Compound; Symmetry; System; Theory; Remark; Result
C; Fd-3m; interstitial C, charge +1, spin 1/2, about D2 symmetry, nucleus: C with 4 C at 1.49 to 1.55 Å, 2.23 Å from the atom with the most spin, mean of 4 alike; r2SCAN on HSE06 geometries; -; integrated spin magnetization in the atom's Voronoi volume 0.032 electrons
the aqueous oxidation of the Si-H bond of Si(SiH3)(CH3)(OH)-H (a cluster model of silicon with carbon) by H2O2; -; 3 further explicit waters, etchant at 1 mol/L, multistep oxidation; PBE0-D3(BJ)/SMD//B3LYP-D4; this method missed its lab check; "Gibbs energy of activation at 25 °C taken as the largest increase from the reactants or any preceding minimum 104.8 kJ/mol; log10 of the Eyring rate constant per bond (s⁻¹) at 25 °C and 1 M etchant -5.6"
amorphous-phase HfO2, θ(F) = 6.7 nm⁻²; -; reaction Hf(py)* + 4 F* → Hf vacancy + HfF4(py)(g) (py = pyridine) at a top Hf atom (originally bonded to 5 F and 1 O), in-plane supercell area: 1.19 nm2; ωB97M-V//r2SCAN+rVV10; "not checked against measurements; a state may be metastable; one patch of a glass that a learned potential made; the surface is metastable, as it has a lower form"; desorption energy (E_des) of the etch product 4.70 eV
N on C's site with added H near the interface of SiO2 on 4H-SiC(11-20); -; 2.4 Å deep in the 4H-SiC, measured from interface 1; HSE06 hybrid DFT; "one site in one model; the passivant doesn't stay bonded at the defect; not checked against measurements"; ΔE_pass (molecular H2 reference, E_F at 4H-SiC midgap, negative if exothermic) -0.68 eV